Computed values

At the EV93 level, Ni4Nb2TaHfSi8 (I4mm) shows a net moment of 0.1 μB/atom. According to PBEsol, the As_Bi^× defect in Bi2AsSe (R-3m) (28-atom cell, chemical potentials of the pure elements) has a defect formation energy of 0.5 eV. According to r²SCAN, the v_Ga^× defect (4-fold site) in Ga3Pt4Sr2As (C222) (calculated in a cell of 30 atoms) has a density of states within about 0.4 eV of the Fermi level of 0.365 states/eV per atom. At the PBEsol+SOC level, VTiZrSe6 (Cm) shows a net moment of 0.1 μB/atom. At the r²SCAN level, the As_Se defect (site 3 of 3) in a sheet of ordered InSe0.75S0.25 (1 of 12 replaced) shows a theoretical widest gap near the Fermi level of 1.136 eV and a theoretical gap between filled and empty levels of 0.531 eV. According to rVV10, the v_I^× defect in ordered ZrI0.5Br2.5 (Amm2) (32-atom cell, chemical potentials of the pure elements) has a defect formation energy of 3.5 eV. At the r2SCAN+D3(BJ) level, Ga2Ca3P4 (C2/c) shows a mean electron mass of 0.42 m_e. At the MS-B86bl level, the (001) surface of FeCo3Ge (Cmcm) (7.9 Å film) shows a work function of 4.5 eV. According to MS-B86bl, ordered Zn0.6Cd0.4S0.6Se0.4 (Immm) (remark: doubtful: it includes the strain energy of another functional's geometry) has an energy of formation of -0.3 eV/atom. At the PBEsol level, the B_N defect (next to 3 Hf and 3 Zr) in ordered Hf0.375Zr0.5Ti0.125N (R-3m) (1 of 16 replaced) shows a density of states within about 0.4 eV of the Fermi level of 0.328 states/eV per atom. At the r2SCAN+rVV10 level, the (11-20) surface plane of TlPbCsBr6 (P312) (7.5-Å-thick slab) (remark: doubtful: it includes the strain energy of another functional's geometry) shows a surface energy of 0.1 J/m2. At the MS0 level, the (100) surface plane of IrTaO4 (C2/m) (5.9-Å-thick slab) shows a theoretical smallest direct gap of 1.276 eV.